First-principles data

Zn3Be3Se5Te [P3m1] was studied in PBEsol, where its electron effective mass m* equals 0.15 m₀. Ba2TiPdO6 [Fm-3m] was studied in PBEsol (remark: doubtful), where its electron effective mass m* equals 0.36 m₀. InAl2P2N [Imm2] was studied in SCAN+rVV10, where its electron effective mass m* equals 0.19 m₀. Cu3YAl2O6 (copper yttrium aluminum oxide) [C2/m] was studied in PBEsol, where its electron effective mass m* equals 0.65 m₀. Within r²SCAN, Zn3Se2Te [C222] is found to have an electron effective mass m* of 0.09 m₀. SrSbO2Cl [Cmcm] was studied in r²SCAN+D3(BJ)-ATM, where its electron effective mass m* equals 0.72 m₀. MgHg2Zn2Se5 (magnesium mercury zinc selenide) [I-4m2] was studied in HSEsol, where its electron effective mass m* equals 0.10 m₀. InGaAl2Sb3As [Cm] was studied in r²SCAN+rVV10, where its electron effective mass m* equals 0.13 m₀.